Co1 Ni4 (space group I4/m) by DFT-LDA -> c13 206.6 GPa, c33 361.4 GPa, c44 172.0 GPa, max. atomic spin moment ms 1.651 Bohr magnetons, magnetocrystalline anisotropy energy E_MCA (positive favors an easy axis) -0.020 meV per atom, magnetocrystalline anisotropy energy density (positive for an easy axis) -0.321 MJ/m³ [experiment: Co0.2Ni0.8 (alloy, Fm-3m): magnetic anisotropy constant = -0.0004 MJ/m³ (293 K, K1; composition in %)]
N4 Nb1 Ta3 (space group Imm2) by PET-OMat-S (machine-learned potential) -> polycrystalline shear modulus in the Voigt-Reuss-Hill approximation 218.7 GPa, Hill Young's modulus EH 539.5 GPa, Poisson's ratio from the Hill-averaged bulk and shear moduli 0.233, longitudinal sound velocity vl (polycrystalline) 6.938 km s⁻¹, polycrystalline transverse sound velocity 4.093 km s⁻¹, Debye temperature from elastic wave velocities 607.2 K
Cd6 Hg1 Te7 (space group R3m) by HSE06 hybrid DFT -> theoretical direct band gap 1.058 eV
Ge7 Se6 Te1 (space group C2/m) by DFT (PBEsol) -> atomic volume 22.1 A^3/atom